Task: estimate the HSE06@PBE result for the (010) surface of diaspore (HAlO2) (Pnma) (4.3 Å film).
Answer: E_vac − E_VBM 9.9 eV

Q: What does DFT (PBEsol) give for the (111) Si-I surface (slab thickness 9.5 Å, H-passivated) (remark: doubtful: it includes the strain energy of another functional's geometry)?
A: The surface energy γ relative to the bulk crystal and gas-phase H₂ is 0.147 J/m2.